Computed values

PBE0-D3(BJ)//ωB97X-D3(BJ) gives the gas-phase dissociation IrCp(vtms) → IrCp + SiMe3(vinyl) (vtms: vinyltrimethylsilane) (remark: not checked against measurements) a bond cleavage energy at 0 K of 3.55 eV.